DFT results

Crystal  Space group  Case  Functional  Result
Al2TeS4  P42/mnm  -  r2SCAN+rVV10  static relative permittivity 16.8
Mg2PdGa3  Cmcm  -  r2SCAN, from the optical spectrum  intraband plasma frequency 5.56 eV
YNiGe2  Cmcm  -  PET-OMAD, quasi-harmonic to first order (on a structure that the potential relaxed and DFT didn't)  αL (directional avg., 300 K, ML potential) 12.9 ppm/K; average Grüneisen parameter at 300 K from a machine-learning potential 1.74; axial thermal expansivity along a at T = 300 K using a machine-learned force field 13.3 ppm/K; linear thermal expansivity parallel to b at T = 300 K (machine-learned force field) 28.4 ppm/K; MLIP-predicted c-axis CTE at 300 K -3.1 ppm/K
HP-rubidium triborate  -  -  DFT-r2SCAN  enthalpy of formation -2.57 eV/atom
MnPtAl2  I4/mmm  -  DFT-r2SCAN  computed energy band gap 0.00 eV
KBeB3N4  Pmm2  temperature: 300  Boltzmann equation in PET-MAD, on a structure that the potential relaxed and DFT didn't  wave-like tunneling fraction of κL at 300 K from the Boltzmann transport equation with a machine learning potential 1 %; four-phonon scattering fraction for heat-carrying phonons at 300 K (BTE, MLIP) 9 %; cutoff MFP giving half of the total lattice thermal conductivity at 300 K by the BTE with a machine-learned force field 23.0 nm
CuScS2  P3m1  -  r2SCAN+rVV10  enthalpy of formation -1.50 eV/atom
BiAlBr6  P-1  -  r2SCAN+rVV10, averaged at 300 K  average hole effective mass 5.15 m₀
Zn2Al  P63/mmc  -  DFT-r2SCAN  density 5.79 g cm⁻³; cohesion energy 2.13 eV/atom; density of states at the Fermi level 0.348 per eV per atom
KNaCa2(BO3)2  P-6  -  r2SCAN, of the electrons alone, at long wavelengths  refractive index n 1.641; birefringence 0.050
Na3SbSeS3  R3m  -  a calculation of effective masses (r2SCAN on HSE06's structure, without spin-orbit coupling)  average hole effective mass 1.47 m₀; conduction-band density of states effective mass 0.92 m₀; lightest principal electron mass 0.80 m₀; largest principal value of the conduction-band effective mass tensor 1.12 m₀; energy of the next band above the CBM at the same k-point, relative to the CBM 2.04 eV; m*_DOS,h 2.29 m₀
BaCu2In  R-3m  wavelength: 555, thickness: 10  PBEsol, from the optical spectrum  intraband plasma frequency 4.89 eV
LiTl4F5  I4/m  -  DFT-r2SCAN  net magnetization 0.00 μ_B/atom
SnWO4  Cc  -  DFT-r2SCAN  ion-clamped dielectric constant (r²SCAN) 6.24
MgCuAl2  Cmcm  -  DFT-r2SCAN  net magnetization 0.00 μ_B/atom
Pb2Ru(CN)6  P-3  -  r2SCAN+rVV10  lowest optical phonon frequency 64 cm⁻¹; frequency of the highest optical mode at the Γ point (LO–TO splitting included) 2179 cm⁻¹; total width Δω of the hyperbolic spectral ranges 101 cm⁻¹; lowest polar phonon frequency 84 cm⁻¹
Zr6ReSb2  P-62m  -  DFT-r2SCAN  enthalpy of formation -0.56 eV/atom
copper tantalum nitride  P21/m  -  DFT-r2SCAN  density 9.17 g cm⁻³; cohesion energy 6.07 eV/atom
Cs2NaRhF6  Fm-3m  -  the Bethe-Salpeter equation (on r2SCAN's bands)  S1 exciton binding energy (BSE) 4.302 eV; energy of the lowest singlet exciton relative to the lowest triplet 594.7 meV
Rh2IrPt4Cu2  C2/m  -  r2SCAN+rVV10  enthalpy of formation -0.04 eV/atom
LaPtSi3  I4mm  -  r2SCAN+rVV10  density 7.62 g cm⁻³; energy relative to competing phases -9 meV/atom; cohesion energy 5.85 eV/atom; density of states at the Fermi level 0.25 per eV per atom
Hg2CdSe  P4/mmm  -  r2SCAN+rVV10  hyperbolic window width ΔE 0.22 eV; C* value in CIELAB colour space 6; L* value 77; colour coordinate a* 1; CIE b* 6; minimum plasma energy over polarizations 1.82 eV
MoTe2O7  Pmn21  -  r2SCAN, of the electrons alone, at long wavelengths  birefringence 0.111; refractive index n 2.089
Cs2NaGaSb2  Ibam  -  r2SCAN+rVV10  static relative permittivity 11.5